Calculated properties

Q: What does r2SCAN+rVV10 give for the reaction O-H* + Hf(MeCp)2Me(OMe) → O-Hf(MeCp)2Me* + MeOH (Hf(MeCp)2Me(OMe) = methoxo(methyl)bis(methylcyclopentadienyl)hafnium) at a full inhibitor layer of (dimethylamino)trimethylsilane (bound by SiMe3(NMe2) + H* → SiC3H9* + C2H7N; 2.8 per nm²) on amorphous SiO2 with 4.1 OH/nm² (in-plane cell area 1.45 nm²) (remark: not checked against measurements; a higher saddle may lie on the way; one patch of a glass that a learned potential made; the slab has a lower form)?
A: The E_TS relative to the separated reactants is 2.38 eV, the E_a from the adsorbed state is 3.08 eV and the E_TS(inhibited) − E_TS(uninhibited), each at its best site is 3.19 eV.

Task: estimate the rev-vdW-DF2//r2SCAN+rVV10 result for the reaction N-H* + HfCl4 → N-HfCl3* + HCl at a full inhibitor layer of benzenethiol (bound by PhSH + NH2* → C6H5S* + NH3; 3.4 per nm²), less one molecule per cell, on amorphous Si3N4 with 4.3 NH2 and 4.3 NH per nm² (1.16 nm² cell) (remark: not checked against measurements; its edge-sharing tetrahedra may be unusually reactive; one patch of a glass that a learned potential made; the slab has a lower form).
Answer: E_TS relative to the separated reactants 0.31 eV, E_a from the adsorbed state 1.45 eV, E_TS(inhibited) − E_TS(uninhibited), each at its best site 1.38 eV, energy of the adsorbed products relative to the separated reactants -0.22 eV and reaction energy from the separated reactants to the separated products 0.19 eV

Q: What does r2SCAN+rVV10 give for the reaction HfCp(NMe2)3 → Hf(C5H5)(NMe2)2* + NMe2* (HfCp(NMe2)3 = (cyclopentadienyl)tris(dimethylamido)hafnium) at a full inhibitor layer of ethanethiol (bound by EtSH → C2H5S* + ½ H2; 6.3 per nm²), less one molecule per cell, on pristine Ru(0001) (in-plane cell area 1.57 nm²) (remark: not checked against measurements; from a constrained structure, not a true saddle)?
A: The E_TS relative to the separated reactants is 3.97 eV, the E_a from the adsorbed state is 4.75 eV and the E_TS(inhibited) − E_TS(uninhibited), each at its best site is 6.46 eV.